Calculated properties

Q: What does RPBE ΔSCF on r2SCAN+rVV10 geometries give for an N atom (bonded to H, C and N, and to Ta of the surface) of intact adsorbed benzotriazole on clean, distorted cubic TaN(100) surface (0.65 nm⁻² coverage) (remark: not checked against measurements; the thin slab distorts; the surface is metastable, as it has a lower form; the slab is probably too thin, so it may be 0.4 eV off)?
A: The core-level N 1s binding-energy shift (relative to N bonded to H, C and N in gaseous benzotriazole, after adding the adsorbate-free surface's work function) is -2.89 eV.

Q: What does ωB97M-V/C-PCM//B3LYP-D4 with no outer waters give for the aqueous equilibrium [Hg(C3H3O4)(OH)(H2O)2] + C3H2O4²⁻ ⇌ [Hg(C3H2O4)2(H2O)]²⁻ + 2 H2O (ligand, in any protonation state: malonate) (remark: the same calculation in ωB97M-V/SMD missed its lab check)?
A: The log10 of the association constant at 25 °C is 11.6.

Q: What does RPBE//rev-vdW-DF2 give for AlH$_{3}$ adsorbed on the Al/Ru-terminated RuAl(110) surface (remark: the same calculation in rev-vdW-DF2 missed its lab check)?
A: The adsorption energy (negative values indicate binding) is -3.39 eV and the energy of formation from Al(s) and H$_{2}$(g) is -2.09 eV.

Q: What does r²SCAN give for Co diffusing by the vacancy mechanism in cubic AlSc (Pm$\bar{3}$m) (at a Sc lattice site with a paired Sc vacancy, rich limits bounded by the pure elements or by spontaneously forming vacancies, no competing compounds included) (remark: this method missed its lab check; the whole cell distorts, so it may depend on the cell's size; may not be converged with the cell's size; diffusion in real samples may be far faster)?
A: The activation energy of diffusion with equilibrium vacancies, Sc-rich is 2.57 eV and the activation energy of diffusion with equilibrium vacancies, Al-rich is 1.58 eV.